First-principles data

Within r2SCAN ΔSCF on r2SCAN+rVV10 geometries, an O atom (in H2HfO2; bonded to H and Hf; one of 2 alike) of the adsorbed product of the step O-H* + O-Hf(OH)3* → (O)2Hf(OH)2* + H2O (earlier: HfCl4 binds at O-H and loses Cl as HCl, then H2O replaces the grafted group's Cl with OH, releasing HCl (three times)) on amorphous SiO2 with 4.1 OH per nm² (coverage 0.69 per nm²) (remark: its lab check passed, but had no case like this; one small patch, and a learned potential made the glass; the surface is metastable, as it has a lower form; the product may have lower forms) is found to have a binding energy Eb of the oxygen 1s level with respect to the vacuum level of the surface without adsorbates (calibrated to one measured line) of 537.96 eV, an O 1s binding energy shift relative to the substrate peak of -0.25 eV, an O 1s BE shift from the substrate line (initial-state part only) of -0.40 eV and a ΔBE_final(O 1s) vs. substrate peak of 0.15 eV.